Compound & System & Functional & Remark & Result \\
\hline
amorphous SiO2 with 4.1 OH per nm² & reaction O-H* + MoO2Cl2 → O-MoO2Cl* + HCl at a full inhibitor layer of phenylphosphonic acid (bound by PhPO3H2 + OH* → PC6H6O3* + H2O; 3.4 per nm²), 1.45 nm² cell, gas at 10 Pa & transition-state theory on rev-vdW-DF2//r2SCAN+rVV10 & not checked against measurements; a higher saddle may lie on the way; a surface atom is drawn up, over an unknown barrier; an unconfirmed saddle; one patch of a glass that a learned potential made; the slab has a lower form; with estimated vibrations & log10 k_fwd (k_fwd in s⁻¹, adsorbed reactant) at 400 °C -5.0 \\
amorphous HfO2 with 6.7 OH per nm² & reaction Si3H8 → SiH(SiH3)2* + H*, 1.19 nm² cell, gas at 10 Pa & transition-state theory on ωB97M-V//r2SCAN+rVV10 & r2SCAN+rVV10 missed its lab check on sticking probabilities; one patch of a glass that a learned potential made; with estimated vibrations & log10 k_fwd (k_fwd in s⁻¹, adsorbed reactant) at 250 °C 0.2 \\
Ru(0001), with a quarter layer of O in hcp hollows (2×2) & reaction Ru(tmm)(CO)3 → Ru(tmm)(CO)2* + CO* (Ru(tmm)(CO)3 = tricarbonyl(trimethylenemethane)ruthenium) at a full inhibitor layer of (dimethylamino)trimethylsilane (bound by SiMe3(NMe2) → SiC3H9* + C2H6N*; 1.1 per nm²), 1.76 nm² cell, gas at 10 Pa & transition-state theory on optB88-vdW//r2SCAN+rVV10 & not checked against measurements; a higher saddle may lie on the way; from a constrained structure, not a true saddle; the inhibitors move aside, over an unknown barrier; with estimated vibrations & log10 k_fwd (k_fwd in s⁻¹, adsorbed reactant) at 250 °C 8.1 \\
NiSi(010) without adsorbates, in the Pnma convention that takes b as the shortest axis & reaction HfCp(NMe2)3 → Hf(NMe2)3* + C5H5* (with further changes of bonds; HfCp(NMe2)3 = (cyclopentadienyl)tris(dimethylamido)hafnium), 1.13 nm² cell, gas at 10 Pa & transition-state theory on rev-vdW-DF2//r2SCAN+rVV10 & this method missed its lab check on sticking probabilities; a lower path may exist; crowded by its periodic images; other bonds change too; the slab has a lower form; with estimated vibrations & log10 k_fwd (k_fwd in s⁻¹, adsorbed reactant) at 250 °C -2.4 \\
bare Mo(110) surface & reaction MoF6 → MoF4* + F* + F* at a full inhibitor layer of 3-hexyne (bound by hexyne → C6H9* + ½ H2; 3.3 per nm²), 1.54 nm² cell, gas at 10 Pa & transition-state theory on optB88-vdW//r2SCAN+rVV10 & not checked against measurements; from a constrained structure, not a true saddle; the adsorbed precursor is ionized, so this holds only at about one per cell; the inhibitors move aside, over an unknown barrier; the top is only an upper limit; the top may be a constrained point on the way into the layer; with estimated vibrations & log10 k_fwd (k_fwd in s⁻¹, adsorbed reactant) at 400 °C 2.8 \\
Cu2O(100) surface with 5.6 bridging OH per nm² (a model of copper's native oxide), on which O-H* + MoO2Br2 has given O-MoO2Br* + HBr, carrying that product & reaction MoO2Br* + H2 → MoHOBr(OH)*, 1.43 nm² cell, gas at 10 Pa & transition-state theory on rev-vdW-DF2//r2SCAN+rVV10 & not checked against measurements; a lower path may exist; the path was followed in a higher electronic state; with estimated vibrations & log10 k_fwd (k_fwd in s⁻¹, adsorbed reactant) at 250 °C -4.1 \\
clean TiN(100) surface & reaction Mo(CO)6 → Mo(CO)5* + CO* at a full inhibitor layer of butanal (bound by butanal → C4H7O* + ½ H2; 5.6 per nm²), less one molecule per cell,, 1.78 nm² cell, gas at 10 Pa & transition-state theory on optB88-vdW//r2SCAN+rVV10 & not checked against measurements; other bonds change too; the inhibitors move aside, over an unknown barrier; with estimated vibrations & log10 k_fwd (k_fwd in s⁻¹, adsorbed reactant) at 250 °C -6.2 \\
dimerized (100) face of Si0.5Ge0.5 (2×1 reconstruction, every dimer atom singly H-terminated) & reaction Si-H* + MoCl5 → Si-Cl* + MoHCl4, 1.22 nm² cell, gas at 10 Pa & transition-state theory on optB88-vdW//r2SCAN+rVV10 & r2SCAN+rVV10 missed its lab check on sticking probabilities; one random arrangement of the alloy; the saddle may be that of another motion; with estimated vibrations & log10 k_fwd (k_fwd in s⁻¹, adsorbed reactant) at 250 °C 6.2 \\
amorphous Si3N4 with 4.3 NH2 and 4.3 NH per nm² & reaction Mo(CO)6 → MoC6O6(NH2)* (in which the surface's Si-N bond parts, with what it took from the surface in brackets) at a full inhibitor layer of octylphosphonic acid (bound by OctPO3H2 + NH2* → PC8H18O3* + NH3; 4.3 per nm²), 1.16 nm² cell, gas at 10 Pa & transition-state theory on optB88-vdW//r2SCAN+rVV10 & not checked against measurements; from a constrained structure, not a true saddle; its edge-sharing tetrahedra may be unusually reactive; one patch of a glass that a learned potential made; other bonds change too; the slab has a lower form; with estimated vibrations & log10 k_fwd (k_fwd in s⁻¹, adsorbed reactant) at 250 °C -70.0 \\
amorphous MoO3 with 4.1 OH per nm² (a model of molybdenum's native oxide) & reaction [C5H4N]H* + MoO2Cl2 → [C5H4N]MoO2Cl* + HCl at a full inhibitor layer of pyridine (bound by pyridine → C5H4N* + H*; 2.0 per nm²), 1.46 nm² cell, gas at 10 Pa & transition-state theory on rev-vdW-DF2//r2SCAN+rVV10 & not checked against measurements; a structure isn't fully relaxed; from a constrained structure, not a true saddle; its electronic state is in doubt; one patch of a glass that a learned potential made; with estimated vibrations & log10 k_fwd (k_fwd in s⁻¹, adsorbed reactant) at 400 °C 3.9 \\
bare W(110) surface & reaction [C4H9S]* + Hf(MeCp)2Me2 → Me* + [C4H9S]Hf(MeCp)2Me (Hf(MeCp)2Me2 = dimethylbis(methylcyclopentadienyl)hafnium) at a full inhibitor layer of butanethiol (bound by BuSH → C4H9S* + ½ H2; 6.1 per nm²), less one molecule per cell,, 1.48 nm² cell, gas at 10 Pa & transition-state theory on rev-vdW-DF2//r2SCAN+rVV10 & not checked against measurements; from a constrained structure, not a true saddle; the reference layer relaxed to a lower form; with estimated vibrations & log10 k_fwd (k_fwd in s⁻¹, adsorbed reactant) at 250 °C -42.8 \\
bare Cu(111) surface & reaction [C8H20NSi]* + Ru(EtCp)2 → EtCp* + [C8H20NSi]Ru(EtCp)* (Ru(EtCp)2 = bis(ethylcyclopentadienyl)ruthenium) at a full inhibitor layer of butyl(dimethylamino)dimethylsilane (bound by SiMe2(nBu)(NMe2) → SiC8H20N* + ½ H2; 1.3 per nm²), less one molecule per cell,, 1.48 nm² cell, gas at 10 Pa & transition-state theory on rev-vdW-DF2//r2SCAN+rVV10 & not checked against measurements; from a constrained structure, not a true saddle; with estimated vibrations & log10 k_fwd (k_fwd in s⁻¹, adsorbed reactant) at 250 °C -29.5 \\
Si(110) covered by a monolayer of hydrogen (one atom bound to each uppermost Si) & reaction Si-H* + Hf(MeCp)2Me(OMe) → Si-Hf(MeCp)2Me* + MeOH (Hf(MeCp)2Me(OMe) = methoxo(methyl)bis(methylcyclopentadienyl)hafnium), 1.25 nm² cell, gas at 10 Pa & transition-state theory on rev-vdW-DF2//r2SCAN+rVV10 & this method missed its lab check on sticking probabilities; a lower path may exist; the saddle may be that of another motion; with estimated vibrations & log10 k_fwd (k_fwd in s⁻¹, adsorbed reactant) at 250 °C -10.0 \\
amorphous Al2O3 with 7.2 OH per nm², carrying the product of O-H* + CoCp2 → O-Co(C5H5)* + CpH & reaction Co(C5H5)* + H2 → CoH(C5H5)* + H* (with that H on an atom that held the fragment), 1.11 nm² cell, gas at 10 Pa & transition-state theory on optB88-vdW//r2SCAN+rVV10 & not checked against measurements; includes a rearrangement of the surface; one patch of a glass that a learned potential made; the precursor's own reaction is doubtful; the reference surface isn't in its lowest form; the slab has a lower form; with estimated vibrations & log10 k_fwd (k_fwd in s⁻¹, adsorbed reactant) at 250 °C 8.8 \\
bare cubic TaN(100), distorted & reaction RuCpEt(CO)2 → C9H9O2Ru* + H* (by C-H scission, with the H going to the surface's N; RuCpEt(CO)2 = dicarbonyl(cyclopentadienyl)(ethyl)ruthenium), 1.54 nm² cell, gas at 10 Pa & transition-state theory on optB88-vdW//r2SCAN+rVV10 & r2SCAN+rVV10 missed its lab check on sticking probabilities; a structure isn't fully relaxed; its electronic state is in doubt; the ideal slab's distortion is peculiar to this cell; with estimated vibrations & log10 k_fwd (k_fwd in s⁻¹, adsorbed reactant) at 250 °C -2.1 \\
bare Co(0001) & reaction MoCl5 → MoCl5* (between the inhibitors) at a full inhibitor layer of butylphosphonic acid (bound by BuPO3H2 → PC4H10O3* + ½ H2; 5.4 per nm²), less one molecule per cell,, 1.47 nm² cell, gas at 10 Pa & transition-state theory on optB88-vdW//r2SCAN+rVV10 & not checked against measurements; each molecule is taken to wait as the bound ion; from a constrained structure, not a true saddle; the adsorbed precursor is ionized, so this holds only at about one per cell; the inhibitors move aside, over an unknown barrier; the top may be a constrained point on the way into the layer; with estimated vibrations & log10 k_fwd (k_fwd in s⁻¹, adsorbed reactant) at 400 °C 1.1 \\
amorphous InGaZnO4 with 6.9×10¹⁴ OH/cm² & reaction HfCp(NMe2)3 → Hf(C5H5)(NMe2)2* + NMe2* (with further changes of bonds; HfCp(NMe2)3 = (cyclopentadienyl)tris(dimethylamido)hafnium), 1.16 nm² cell, gas at 10 Pa & transition-state theory on ωB97M-V//r2SCAN+rVV10 & r2SCAN+rVV10 missed its lab check on sticking probabilities; a lower path may exist; crowded by its periodic images; one patch of a glass that a learned potential made; the slab has a lower form; with estimated vibrations & log10 k_fwd (k_fwd in s⁻¹, adsorbed reactant) at 250 °C -0.1 \\